1. tetragonal Ti-Nb-Co compound TiNb3Co8 (P-4m2), neutral missing niobium atom (v_Nb) (next to 12 Co and 4 Nb), 24-atom cell, chemical potentials of the pure elements: DFT (PBE) (remark: doubtful: it includes the strain energy of another functional's geometry) formation energy 2.21 eV
2. tetragonal strontium calcium gold oxide (SrCaAu4O8) (I-4), neutral missing oxygen atom (v_O) (site 1 of 2), 28-atom cell, chemical potentials of the pure elements: SevenNet-l3i5+D3(BJ) (machine-learned potential) formation energy 1.83 eV
3. trigonal gallium scandium nitride (GaSc2N3) (P3m1), neutral missing gallium atom (v_Ga) (site 1 of 2), 36-atom cell, chemical potentials of the pure elements: DFT (PBE) formation energy 6.25 eV
4. TiNbCN (P-6m2), neutral Nb vacancy (next to 5 C), 36-atom cell, from the pure elements: DFT (PBEsol) formation energy 4.89 eV
5. orthorhombic vanadium tungsten nitride (VW2N3) (Amm2), neutral missing nitrogen atom (Va_N) (next to 6 W), 30-atom cell, chemical potentials of the pure elements: r2SCAN meta-GGA formation energy 0.18 eV
6. hexagonal niobium aluminum carbide (Nb3AlC2) (P63/mmc), neutral missing niobium atom (v_Nb) (3-fold site), 48-atom cell, chemical potentials of the pure elements: DFT (PBEsol) formation energy 4.07 eV
7. simple cubic Ge, neutral boron at an interstitial site (B_i), 32-atom cell, chemical potentials of the pure elements: r2SCAN meta-GGA (remark: doubtful: it includes the strain energy of another functional's geometry) formation energy 2.07 eV
8. CaF2 (Fm-3m), neutral F interstitial, 24-atom cell, F-rich: PBE+rVV10L (remark: doubtful: it includes the strain energy of another functional's geometry) formation energy 1.11 eV